DFT results

formula & symmetry & case & theory & remark & result \\
\hline
bare monoclinic HfO2(-111) & - & reaction InMe3 → InMe2* + Me* (dissociative adsorption), 1.31 nm² cell & r2SCAN+rVV10 & not checked against measurements & initial-state adsorption energy ΔE$_{ads}$ (negative if energetically favourable) -1.59 eV; reaction energy ΔE (separated reactants → product) -1.40 eV \\
amorphous InGaZnO_x (In/Ga/Zn molar ratio 2/1/1) & - & Ga atom (bonded to 4 O; 2.71 Å from the defect) at interstitial H (charge -1; as H on metal; nearest metals Ga at 1.6 Å, In at 2.6 Å, Ga at 2.7 Å, Zn at 2.7 Å and Ga at 2.8 Å) & DFT (r2SCAN) & not checked against measurements; a learned potential made the glass; usually not the lowest form at this charge; without the cell's charged background, about 0.2 eV higher per unit of positive charge; with the core hole its sign may differ & Ga 1s XPS binding energy shift (initial-state approximation) referenced to the mean of all Ga sites in the defect-free film -0.17 eV; Ga 1s binding energy shift in the initial-state approximation, relative to the same atom without the defect 0.03 eV \\
Na-doped tetragonal (P42/nmc) ZrO$_2$ with Na on 6.25% of cation sites and compensating vacancies on 4.69% of O sites & - & stress-free, one quasi-random Zr30Na2O61 cell & hybrid DFT (HSE06) & not checked against measurements; the tetragonal cell is distorted, and is tetragonal only on average & smallest pseudocubic lattice constant 5.097 Å; intermediate pseudocubic lattice parameter 5.107 Å; largest pseudocubic lattice parameter 5.158 Å \\
monoclinic ZrO2 & P21/c & Nb on Zr's site next to Y on Zr's site, in its lowest form at each charge & DD-r2SCAN & not checked against measurements & E(+1/0) - E$_{VBM}$ 0.77 eV; pressure derivative of the (+1/0) level position above the valence-band maximum 1 meV/GPa; d[E$_C$ − ε(+1/0)]/dP 1 meV/GPa \\
Ag & Fm-3m & in shear on (110) along [001], other stresses relaxed & DFT (r2SCAN) & - & lowest phonon frequency at 14% shear strain (small-supercell wavevectors, translational modes excluded, negative if imaginary) 1.00 THz \\
zinc-blende CdTe & F-43m & Cl on Te's site next to Na on Cd's site, charge 0, atom: Na with 1 Cl at 2.69 Å and 3 Te at 3.03 to 3.04 Å, part of the defect & DFT (r2SCAN) & - & ground-state partial charge on sodium from Bader analysis 0.84 e \\
hexagonal La$_2$O$_3$ & - & Hf–vacancy complex (Hf$_\text{La}$–V$_\text{O}$), charge 0, spin 1/2, on the O site with 4 La at a mean 2.39 Å, about Cs symmetry, nucleus: La with 7 O at 2.36 to 2.69 Å, 3.9 Å from the atom with the most spin, mean of 2 alike & r2SCAN on HSE06 geometries & hardly checked against measurements for such a metal; this charge is never the stable one; the orbital term is left out, and may be large; the isotropic part lacks core polarization & isotropic HFCC for lanthanum-139 7.24 MHz; b(¹³⁹La) (A∥ = a$_{iso}$ + 2b) 0.42 MHz \\
a-GaZnO (Ga:Zn = 2:1) & - & Ga atom (bonded to 4 O at 1.82 to 1.90 Å) (the lower in coupling of 2 such), defect-free, quenched sample 4 & HSE06 on r2SCAN geometries & such values missed their lab check; a learned potential made the glass & ⁷¹Ga QCC (C_Q) -17.6 MHz \\
the reaction Ni(tmeda)Cl2(g) + 2 AlH3(N(CH3)3)(g) → Ni(s) + 2 AlCl(g) + 2 N(CH3)3(g) + 2 C2H2(g) + 2 HCN(g) + 8 H2(g) & - & tmeda: tetramethylethylenediamine & ωB97M-V with measured sublimation enthalpies & this method missed its lab check & 298 K reaction enthalpy 10.33 eV \\
HfB$_2$ & P6/mmm & Cr interstitial & PBEsol on r2SCAN geometries & not checked against measurements; may not be converged with the cell's size; it pushes an atom of B off its site & solution energy of Cr relative to bulk Cr 10.21 eV \\
α-quartz SiO$_2$(0001) with 9.7 geminal OH groups per nm² & - & etch step (*O)2Si(OH)2 + HF(g) + HF(g) → (*O)2SiF(OH) + HF(g) + H2O(g) (HF replacing OH, with a second HF as the proton's relay), 1.44 nm² cell & rev-vdW-DF2//r2SCAN+rVV10 & not checked against measurements & total adsorption energy of both molecules before reaction, negative if bound -1.10 eV \\
first intermediate in the aqueous cleavage of the Ge-N bond of GeF3-NH2 (a cluster model of the oxidised surface of a nitride of Ge) by acid hydrolysis with H3O⁺ & - & 3 further explicit waters, etchant at 1 mol/L, associative path; at this point: adduct & B3LYP-D4/C-PCM & - & Ge–N(leaving group) distance 1.835 Å; Ge–O bond distance (new bond) 2.026 Å; entering group–reaction centre–leaving group bond angle 88 deg \\
reaction AlH3(N(CH3)3)* → AlH3* + N(CH3)3* on Al/Co-terminated CoAl(110) precovered with 6.6 Cl per nm² & - & 0.91 nm² cell & RPBE//rev-vdW-DF2 & the clean surface was searched harder than the layer; no saddle was found on the path & ΔE$_{max}$ of the proposed path (covered − clean surface, gas-phase reference) 0.99 eV \\
the aqueous equilibrium [Hf(OH)2(H2O)6]²⁺ + C9H7NO ⇌ [Hf(C9H6NO)(OH)(H2O)5]²⁺ + 2 H2O & - & ligand, in any protonation state: 8-hydroxyquinolinate & ωB97M-V/SMD//B3LYP-D4 with 12 explicit outer waters & not checked against measurements, and ωB97M-V/SMD's mean absolute error on binding constants is 2.5 log units & base-10 logarithm of the equilibrium constant at 25 °C 10.4; standard Gibbs free energy of reaction at 25 °C -59.4 kJ mol⁻¹ \\
ZrSiO$_4$ & I4$_1$/amd & Au interstitial & r2SCAN with HSE06 band edges & a lower state may be missing; spin-orbit coupling matters here, and is left out; less sure for a partly filled d or f shell; the carriers may be the host's own; the host's gap may be too narrow & E(+2/+1) - E$_{VBM}$ 1.69 eV; E$_{CBM}$ - E(+2/+1) 4.75 eV \\
TaSi$_2$ & P6$_2$22 & H$_\text{i}$ migration & PBEsol on rescaled r2SCAN geometries & not checked against measurements & E$_m$ (3D diffusion, without ZPE) 0.50 eV; ZPE-corrected 3D migration barrier (ZPE from r2SCAN) 0.47 eV \\